formula; space group; case; theory; remark; result
Ir4N5P3; P1; -; AM05; doubtful: it includes the strain energy of another functional's geometry; mixing enthalpy with respect to P21/c IrN2 and P21/c IrP2 85.32 meV atom⁻¹
RhSi3Y2; P63/mmc; tantalum substituting for yttrium (Ta_Y) (next to 12 Si), 1 in 8; r2SCAN+D3(BJ)-ATM; -; substitution energy E_sub 2.83 eV
AlFe8Ti3; P3m1; -; HSE06; doubtful; "DOS within ~0.4 eV of EF 0.356 states/eV per atom; near-EF spin polarization -8.25 %; highest spin magnetic moment among all atomic sites 2.739 μ_B"
CdMgO3Zn; C2/m; indium substituting for cadmium (In_Cd), 25% In; PBEsol+U; -; "calculated maximum gap around the Fermi energy 0.481 eV; calculated energy gap between occupied and unoccupied states 0.000 eV"
Cs2TlAs; P21/m; Hg substituting for Tl, 25% Hg; r2SCAN; -; "cell parameter a 8.264 Å; unit-cell edge length b 5.057 Å; unit-cell edge length c 8.529 Å; ⟨d⟩ from the doped site to its 3 NNs 2.933 Å; change in cell volume per atom 0.056 %"
HfMnSb2 (10-10); P-3m1; 10.3 Å film; r2SCAN; -; WF 4.78 eV
AuSr2; I4/mcm; -; HSE06; -; DOS within ~0.4 eV of EF 0.635 states/eV per atom
ordered Zr0.5Ti0.5SiO4; Cm; tantalum substituting for titanium (Ta_Ti), 1 in 4; optB88-vdW; doubtful: the moment doesn't fit the electron count, so bands are partly filled on this k-mesh; "net μ_spin per cell 0.797 μ_B; highest spin magnetic moment among all atomic sites 0.533 μ_B"
NiPTi (001); Pnma; 6.9 Å film; HSE06; -; "near-EF spin polarization 13.89 %; highest spin magnetic moment among all atomic sites 1.200 μ_B"
AlB2Ir5Mg2; P4/mbm; -; r2SCAN; -; DOS within ~0.4 eV of EF 0.267 states/eV per atom
LiO6RuSr2; Fm-3m; neutral lithium antisite on the ruthenium site (Li_Ru), 40-atom cell, from the pure elements; r2SCAN; -; E_f 8.10 eV
Ga4InRhY; P4/mmm; neutral yttrium-site vacancy (V_Y), 28-atom cell; r2SCAN; -; "average outward relaxation of the first-neighbor shell around the defect -0.082 Å; maximum host-atom displacement 0.228 Å"
CrPt5; Cmmm; -; HSE06; -; net spin moment 0.75 μB per atom
Al5Ti (010); C2/m; 12.8 Å film; HSE06; -; WF 3.92 eV
Ge2SSe2Sn; P3m1; neutral tin antisite on the sulfur site (Sn_S) (next to 3 Ge and 3 Sn), 36-atom cell, from the pure elements; PBEsol; doubtful: it relaxed to a cell whose proportions differ from the given one's by over 8%; E_f 1.93 eV
Co2Rh6Ru; Immm; -; PBEsol; -; average volume per atom 12.8 Å³ per atom
As4La2ScZr; P2/m; neutral zirconium-site vacancy (V_Zr), 32-atom cell; rev-vdW-DF2; -; DOS within ~0.4 eV of EF 0.267 states/eV per atom
Co6CuNi3 (010); Amm2; 12.3 Å film; r2SCAN; -; WF 4.50 eV
CaMgAuIn; -; (110) film, about 12 Å thick (on the ordered crystal's own axes); HSE06; -; DOS within ~0.2 eV of EF 0.432 states/eV per atom
yttrium hexaboride (YB6); Pm-3m; bromine substituting for boron (Br_B), 1 in 24; LDA; -; DOS within ~0.4 eV of EF 0.124 states/eV per atom
HfCrAl4; Pmma; (001) surface, 19.7 Å film; HSE12; -; "DOS within ~0.2 eV of EF 0.275 states/eV per atom; near-EF spin polarization 12.56 %; highest spin magnetic moment among all atomic sites 3.782 μ_B"
Sc4BBrCl4; C2/m; (010) surface, 7.1 Å film; HSEsol; doubtful; calculated Eg^dir 0.355 eV
NbS2Se2W; P3m1; -; MS1; -; DOS within ~0.4 eV of EF 0.366 states/eV per atom
ordered Hf1.5Ti0.5CN; P4/mmm; neutral nitrogen antisite on the carbon site (N_C) (next to 6 Hf), 32-atom cell, from the pure elements; WC; doubtful: it includes the strain energy of another functional's geometry; E_f -2.25 eV
Ac8Mg4NNi4O23; P4mm; -; BEEF-vdW; -; highest spin magnetic moment among all atomic sites 0.512 μ_B
CaNiSi2 (001); Cmcm; 5.8 Å film; PBEsol+DMFT; -; "highest long-lived on-site d-electron moment in the paramagnetic (PM) phase 0.063 μ_B; maximum equal-time d-shell moment 0.983 μ_B; mass enhancement m*/m 1.075"
Li4O5Se; C2/c; -; r2SCAN; -; ΔHf -1.79 eV atom⁻¹
AlNY3 (110); Cmcm; 10.2 Å film; LDA; -; WF 2.90 eV
FeGa2La8; P-1; barium substituting for lanthanum (Ba_La) (next to 4 Ga and 10 La), 1 in 24; r2SCAN; -; substitution energy E_sub 0.42 eV
CoGaIrSc (110); F-43m; 6.4 Å film; PET-OMat-S (machine-learned potential); -; E_surf 1.60 J/m2
Ag3Al4Ba2Sn; P-4m2; neutral barium-site vacancy (V_Ba), 30-atom cell, from the pure elements; OFR2; doubtful: it includes the strain energy of another functional's geometry; E_f 3.32 eV
GeLaPPd (100); P4/nmm; 8.3 Å film; r2SCAN+SOC; -; WF 3.76 eV